Calculated properties

Task: estimate the PBEsol+DMFT result for WHfNbO6 in P312.
Answer: largest lasting magnetic moment of any d shell in the paramagnetic regime 0.574 μB, max. instantaneous d moment 1.604 μB and quasiparticle mass enhancement 1.244

Task: estimate the mBEEF result for monoclinic calcium peroxide in C2/c.
Answer: V/N 13 Å^3/atom

Task: estimate the rev-vdW-DF2 result for monoclinic TlHgFCl₂ in P2₁/m (remark: doubtful).
Answer: orientationally averaged effective hole mass (harmonic average) 1.560 m_e

Q: What does DFT (PBEsol) give for tetragonal TiW₃ in P4/mmm?
A: The ρλ figure of merit for basal-plane transport is 6.697 10⁻¹⁶ Ω m² and the bulk resistivity × MFP, c direction is 7.477 10⁻¹⁶ Ω m².

Task: estimate the r2SCAN+D3(BJ) result for rhombohedral Mg₂CdZnO₄ in R3m.
Answer: average ε_∞ 4.059, zero-frequency electronic refractive index (directional average) 2.015 and extraordinary minus ordinary refractive index -0.011

Task: estimate the HSE06 hybrid DFT result for tetragonal TaVNbRu in P4mm.
Answer: incompressibility 234 GPa

Q: What does r2SCAN meta-GGA give for LaCuS2 in Pmma?
A: The ΔH_f is -1.6 eV/atom.

Task: estimate the rMS-RPBEl result for monoclinic VAs₄ in C2/c.
Answer: N(E) within ~0.2 eV of E_F 0.472 states/eV per atom